Computed values

Hf3Zr2C5 in I4/mmm was studied in SevenNet-0 (machine-learned potential), where its formation energy equals -0.94 eV/atom. A (110)-oriented surface of Mg₂AuAg in Fm3̄m (13.9 Å film) was studied in LDA, where its density of states within about 0.2 eV of the Fermi level equals 0.324 states/eV per atom. Within rVV10, a free-standing 2D crystal of ordered PtSe₁.₅Te₀.₅ in P2₁/m (2 layers) is found to have a work function of 5.08 eV. Within HSE06, a (112̄0)-oriented surface of KTlAu₂Te₂ in P3̄m1 (9.3 Å film) is found to have a calculated smallest direct gap of 2.140 eV. Neutral Vac_O in Zr₃GaO in Cmcm (30-atom cell) was studied in HSE06, where its density of states within about 0.4 eV of the Fermi level equals 0.464 states/eV per atom. Within PBEsol+U, NaTi2Cl6 in P-31m is found to have a largest spin moment on one atom of 1.413 μB. Sn substituting for Ga (site 1 of 3) in InGa3Te4 in P63mc (1 in 18) was studied in HSE06+D3(BJ) (remark: doubtful: it includes the strain energy of another functional's geometry), where its substitution energy equals 1.29 eV. Within r²SCAN, NiCu₄Al₂ in Cm is found to have a volume of 12.0 Å³/atom. Within PET-MAD-S 1.6 (machine-learned potential), Ra₄Mg₄Sb₃PH₄ in P3m1 is found to have an elastic constant C44 of 18.87 GPa, a highest zone-centre vibration of the computed cell of 1020 cm⁻¹, an energy of mixing from RaMgPH and RaMgSbH in the P3m1 structure of 3.757 meV/atom, a Poisson's ratio (Hill average) of 0.290, a longitudinal speed of sound in a polycrystal of 3.323 km/s and a transverse speed of sound in a polycrystal of 1.808 km/s. Sn_Cu in stannite Cu₂ZnSiTe₄ (1 in 8) was studied in r²SCAN, where its lattice constant a equals 6.067 Å, its lattice constant c equals 12.12 Å, its mean distance from the doped site to its 4 nearest neighbours equals 2.992 Å and its change in volume per atom equals 4.873 %. Within r2SCAN+SOC, a (001)-oriented surface of ZrPdIn₂ in Cmcm (3.5 Å film) is found to have a surface energy of 1.55 J/m2. A (100)-oriented surface of Sn₃Si₆C in Imm2 (7.8 Å film) was studied in HSE06, where its density of states within about 0.2 eV of the Fermi level equals 0.134 states/eV per atom. Within GGA-PBEsol, a (100)-oriented surface of FrNaH₂ in P4/nmm (13.5 Å film) is found to have an electron affinity of 1.15 eV. Within PET-OMAD-S (machine-learned potential), Ag₆Te₂Se₆BrCl in R3m is found to have a formation energy of -0.11 eV/atom. The (110) surface of NiCuAl in I4mm (8.2 Å film) was studied in r²SCAN, where its work function equals 4.90 eV. A (100)-oriented surface of Ta₂Si in I4/mcm (15.3 Å film) was studied in TM, where its calculated band gap equals 0.00 eV. Experimentally, bulk Ta2Si (I4/mcm) has a band gap of 0 eV (metallic, no gap). Within r2SCAN+rVV10, a neutral Ge vacancy in V6SnGe in Pm-3 (32-atom cell) is found to have a density of states within about 0.4 eV of the Fermi level of 1.173 states/eV per atom. A (112̄0)-oriented surface of Sc₄InSnC₂ in P6̄m2 (6.6 Å film) was studied in AM05 (remark: doubtful), where its density of states within about 0.2 eV of the Fermi level equals 0.356 states/eV per atom. Within LDA, In₃GaAl₈As₁₂ in Cm is found to have an electron effective mass of 0.07 m_e. Within r²SCAN, Y_Ba in BaO in P4₂/mnm (1 in 16) is found to have a substitution energy of -1.59 eV. Neutral Vac_S in NiPS in Pca2₁ (24-atom cell) was studied in optB88-vdW, where its density of states within about 0.4 eV of the Fermi level equals 0.536 states/eV per atom. Within GGA-PBEsol, a (100)-oriented surface of PtIn₅ in I4/mcm (7.0 Å film) is found to have a surface energy of 0.64 J/m2. Within HSE06, a (100)-oriented surface of InGa₂P₂Sb in Imm2 (8.1 Å film) is found to have a mean distance to the nearest neighbour of 2.426 Å, a distance between the film's outermost nuclei of 6.862 Å and a shortest distance between two atoms of 2.336 Å. Within DD-r2SCANH, SrMgSe₂ in R3̄m is found to have a calculated widest gap near the Fermi level of 3.845 eV and a calculated gap between filled and empty levels of 3.845 eV. Neutral Vac_Ag (site 2 of 2) in Au₂Ag₃ in C2/m (30-atom cell) was studied in r²SCAN, where its mean outward shift of the defect site's first shell of neighbours equals -0.039 Å and its largest shift of a host atom equals 0.089 Å. Ca2MoO5 in C2 was studied in PET-OMAD-S (machine-learned potential), where its volume equals 14.8 Å³/atom. Cs₄Au₄I₇Br₅ in Cmm2 was studied in WC, where its hole mass (harmonic mean over directions) equals 0.116 m_e. Within r²SCAN, Sr₃Al₃SiGeNbO₁₄ in P3 (remark: doubtful) is found to have a hole mass (harmonic mean over directions) of 2.976 m_e. Within HSE06, a slab cut parallel to the (010) plane of W₄B₃ (about 8 Å thick, with Mo for the outermost W) is found to have a density of states within about 0.2 eV of the Fermi level of 0.437 states/eV per atom. Co substituting for Fe in TiNbFe4 in F-43m (1 in 16) was studied in GGA-PBEsol, where its substitution energy equals -0.02 eV. Co3Cu4 in R3m was studied in MEAM (force field), where its volume equals 11.6 Å³/atom. Within HISS+SOC, a (100)-oriented surface of PtB in I4/mmm (5.7 Å film) (remark: doubtful) is found to have a work function of 4.97 eV.